Computed values

crystal  system  functional  remark  result
the aqueous cleavage of the Ge-Ge bond of GeH(SiH3)2-GeH3 (a cluster model of SiGe) by water  3 further explicit waters, in pure water, direct path with no adduct  ωB97M-V/C-PCM//B3LYP-D4  this method missed its lab check  Gibbs free energy of association of the separated reactants into the reactant complex at 25 °C 31.5 kJ/mol; ΔG(TS1) vs. separated reactants (Ge-O forms, Ge-Ge breaks, 25 °C) 191.4 kJ/mol; Gibbs free energy of the intermediate (bond cleaved, new group on the central atom) relative to the separated reactants at 25 °C 182.0 kJ/mol; ΔG of the product complex vs. separated reactants (25 °C) 57.5 kJ/mol
the aqueous cleavage of the Hf-O bond of Hf(OH)3-OZr(OH)3 (a cluster model of doped or mixed HfO2) by H3PO4  3 further explicit waters, etchant at 1 mol/L, a path on which the metal first binds the new group  ωB97M-V/SMD//B3LYP-D4  this method missed its lab check; includes the metal's uptake of water; the metal may hold too few waters; forms with a further bridge, which can be much lower, were left out  Gibbs free energy of association of the separated reactants into the reactant complex at 25 °C -61.1 kJ/mol; free energy of the Hf–O bond-forming transition state TS1 relative to the isolated reactants at 25 °C -59.4 kJ/mol; Gibbs free energy of the first intermediate (bond intact, new non-water ligand on the metal) relative to the separated reactants at 25 °C -122.6 kJ/mol; G(TS2) − G(separated reactants) for H transfer at 25 °C -98.6 kJ/mol; ΔG of the second intermediate vs. separated reactants (bond intact, new ligand other than H2O on the metal, 25 °C) -127.7 kJ/mol; ΔG‡ for Hf-O bond formation via TS3 measured from the separated reactants at 25 °C -117.9 kJ/mol
neutral Ge–Si bond hydrolysis in Ge(GeH3)(SiH3)(OH)–SiH3 (SiGe cluster model) in water  3 further explicit waters, in pure water, direct path with no adduct  r2SCAN-D4/SMD//B3LYP-D4  this method missed its lab check  Gibbs free energy of association of the separated reactants into the reactant complex at 25 °C 10.8 kJ/mol; free energy of activation (ΔG‡) measured from the separate reactants for Ge-Si bond rupture accompanied by Ge-O bond formation and hydrogen transfer at 25 °C 161.8 kJ/mol; ΔG of the product complex vs. separated reactants (25 °C) 6.8 kJ/mol
Si-N bond breaking by H2O (H3PO4-assisted, aqueous, Si3N4 cluster model Si(NH2)(OH)2-NH2)  3 further explicit waters, etchant at 1 mol/L, associative path  r2SCAN-D4/SMD//B3LYP-D4  this method missed its lab check  Gibbs free energy of association of the separated reactants into the reactant complex at 25 °C -22.9 kJ/mol; free energy of the Si–O bond-forming transition state TS1 relative to the isolated reactants at 25 °C -5.8 kJ/mol; relative free energy ΔG of the adduct IM1 at 25 °C (separated reactants taken as zero) -22.0 kJ/mol; G(TS2) − G(separated reactants) for H transfer at 25 °C -22.4 kJ/mol; ΔG of the second intermediate vs. separated reactants (adduct, 25 °C) -26.4 kJ/mol; ΔG(separated reactants → TS3) at 25 °C with 2 H transfers in TS3 -23.5 kJ/mol
aq. HO2⁻ oxidation of GeHF2-SiH3 (Ge-Si bond, cluster model for SiGe)  3 further explicit waters, etchant at 1 mol/L, multistep oxidation  ωB97M-V/SMD//B3LYP-D4  this method missed its lab check  Gibbs free energy of association of the separated reactants into the reactant complex at 25 °C 11.2 kJ/mol; relative free energy ΔG of the adduct IM1 at 25 °C (separated reactants taken as zero) -28.3 kJ/mol; Gibbs energy of the second transition state relative to the separated reactants (Si-O forms, Ge-Si breaks and Ge-O breaks, 25 °C) 20.4 kJ/mol; Gibbs energy of the second reaction intermediate referenced to the infinitely separated reactants (after bond scission, with no group in its place, 25 °C) -58.9 kJ/mol; Gibbs energy of the third transition state relative to the separated reactants (Ge-O forms and O-O breaks, 25 °C) -8.8 kJ/mol; ΔG of the product complex vs. separated reactants (25 °C) -509.6 kJ/mol
Si–N bond cleavage in Si(NH2)3-NHCH3 (a cluster model of SiCN) by F⁻ in aqueous solution  3 further explicit waters, etchant at 1 mol/L, associative path  ωB97M-V/SMD//B3LYP-D4  this method missed its lab check  Gibbs free energy of association of the separated reactants into the reactant complex at 25 °C 27.0 kJ/mol; free energy of the Si–F bond-forming transition state TS1 relative to the isolated reactants at 25 °C 73.7 kJ/mol; relative free energy ΔG of the adduct IM1 at 25 °C (separated reactants taken as zero) 56.4 kJ/mol; ΔG of the second intermediate vs. separated reactants (adduct, 25 °C) 34.4 kJ/mol; free energy at 25 °C of the third activated complex (cleavage of the Si-N bond) with the separated reactants taken as zero 56.4 kJ/mol; ΔG of the product complex vs. separated reactants (25 °C) 2.5 kJ/mol
silicon nitride wet-etch step in which aqueous HF with HCl breaks the Si-N bond of the model cluster Si(NH2)3-NHSiH3  3 further explicit waters, etchant at 1 mol/L, its parts already together, associative path  ωB97M-V/C-PCM//B3LYP-D4  this method missed its lab check  Gibbs free energy of association of the separated reactants into the reactant complex at 25 °C -36.0 kJ/mol; free energy of the Si–F bond-forming transition state TS1 relative to the isolated reactants at 25 °C -20.3 kJ/mol; relative free energy ΔG of the adduct IM1 at 25 °C (separated reactants taken as zero) -118.4 kJ/mol; Gibbs energy at 25 °C of the second transition state, where the silicon–oxygen bond forms, referenced to infinitely separated reactants -76.3 kJ/mol; ΔG of the second intermediate vs. separated reactants (adduct, 25 °C) -78.9 kJ/mol; ΔG(separated reactants → TS3) at 25 °C with 2 H transfers in TS3 -71.4 kJ/mol
the aqueous cleavage of the Si-Ge bond of Si(OH)3-GeH3 (a cluster model of SiGe) by water  3 further explicit waters, in pure water, associative path  ωB97M-V/C-PCM//B3LYP-D4  this method missed its lab check  Gibbs free energy of association of the separated reactants into the reactant complex at 25 °C 13.2 kJ/mol; relative free energy ΔG of the adduct IM1 at 25 °C (separated reactants taken as zero) 55.0 kJ/mol; ΔG(TS2, Si–Ge cleavage + H transfer) vs. separated reactants at 25 °C 84.5 kJ/mol; Gibbs free energy of the second intermediate (bond cleaved, new group on the central atom) relative to the separated reactants at 25 °C 63.0 kJ/mol; ΔG of the product complex vs. separated reactants (25 °C) -78.9 kJ/mol
splitting of Si(OSiH3)(OH)2–CH3 (a cluster mimicking low-k organosilica) at the Si–C bond by OH⁻ under aqueous conditions  3 further explicit waters, etchant at 1 mol/L, associative path  r2SCAN-D4/SMD//B3LYP-D4  this method missed its lab check  Gibbs free energy of association of the separated reactants into the reactant complex at 25 °C -12.7 kJ/mol; Gibbs free energy of the first transition state (Si-O bond formation and H transfer) relative to the separated reactants at 25 °C 48.2 kJ/mol; ΔG(INT) vs. separated reactants (adduct, 25 °C) 26.8 kJ/mol; relative free energy of TS2 at 25 °C (Si-C cleavage and H transfer, separated reactants taken as zero) 119.0 kJ/mol; ΔG of the product complex vs. separated reactants (25 °C) -106.1 kJ/mol
Si–Si bond-breaking reaction of OH⁻ with SiH3-SiH3, a cluster model for silicon, in water  3 further explicit waters, etchant at 1 mol/L, associative path  ωB97M-V/C-PCM//B3LYP-D4  this method missed its lab check  Gibbs free energy of association of the separated reactants into the reactant complex at 25 °C 35.3 kJ/mol; free energy of the Si–O bond-forming transition state TS1 relative to the isolated reactants at 25 °C 43.5 kJ/mol; relative free energy ΔG of the adduct IM1 at 25 °C (separated reactants taken as zero) 28.6 kJ/mol; Gibbs free energy of TS2 (Si–Si bond cleavage) relative to the separated reactants at 25 °C 33.4 kJ/mol; Gibbs free energy of the second intermediate (bond cleaved, new group on the central atom) relative to the separated reactants at 25 °C 15.1 kJ/mol; free energy of the third activated complex (H transfer) relative to the sum of the individual reactant free energies at 25 °C 19.4 kJ/mol
aqueous cleavage of the Hf-O bond of Hf(OH)3-OTi(OH)3 (a cluster model of doped or mixed HfO2) by H3PO4  3 further explicit waters, etchant at 1 mol/L, a path on which the metal first binds the new group  LC-ωPBE-D3(BJ)/SMD//B3LYP-D4  this method missed its lab check; includes the metal's uptake of water; the metal may hold too few waters; forms with a further bridge, which can be much lower, were left out  Gibbs free energy of association of the separated reactants into the reactant complex at 25 °C -79.5 kJ/mol; free energy of the Hf–O bond-forming transition state TS1 relative to the isolated reactants at 25 °C -30.0 kJ/mol; Gibbs free energy of the first intermediate (bond intact, new non-water ligand on the metal) relative to the separated reactants at 25 °C -106.9 kJ/mol; Gibbs free energy of TS2 (2 H transfers) relative to the separated reactants at 25 °C -53.7 kJ/mol; ΔG of the second intermediate vs. separated reactants (bond intact, new ligand other than H2O on the metal, 25 °C) -88.1 kJ/mol; free energy at 25 °C of the third activated complex (cleavage of the Hf-O bond) with the separated reactants taken as zero -25.8 kJ/mol
aqueous cleavage of the Si-H bond of SiH(SiH3)2-H (a cluster model of silicon) by water (helped by F⁻)  3 further explicit waters, etchant at 1 mol/L, associative path  PBE0-D3(BJ)/SMD//B3LYP-D4  this method missed its lab check  Gibbs free energy of association of the separated reactants into the reactant complex at 25 °C 32.8 kJ/mol; ΔG_TS1 vs. isolated reactants (Si–O bond making plus 2 H transfers, T = 25 °C) 94.1 kJ/mol; ΔG(INT) vs. separated reactants (adduct, 25 °C) 95.2 kJ/mol; G_TS2 − ΣG(isolated reactants) at 25 °C (cleavage of the Si–H bond accompanied by 2 H transfers) 103.5 kJ/mol; ΔG of the product complex vs. separated reactants (25 °C) -17.2 kJ/mol